Formula; Symmetry; Functional; Real permittivity ε′ at 633 nm; Optical dielectric constant (imaginary part, 633 nm)
Pd6AuSb2; C2/m; r²SCAN; -4.6; 15
BaNiSbH2; P63/mmc; r²SCAN; 1.0; 8.4
TiVP; Pnma; r²SCAN; 0.61; 25
AgAu6Ga2; Amm2; r²SCAN; -18; 17
Eu3GaP3; Cmce; r2SCAN+rVV10; 8.6; 5.1
TiNbCrIr; F-43m; r²SCAN; -2.8; 43
YAg2Sn; Pmmn; r²SCAN; -1.7; 18
MgAg5; R32; r²SCAN; -21; 4.8
Zr6Al2P; P-62m; r²SCAN; -4.6; 19
Y3MgAl8; R3m; r²SCAN; -0.91; 35
Hf2MnPd; Fm-3m; r²SCAN; -2.6; 20
Hf3CuC; Cmcm; r²SCAN; -4.3; 17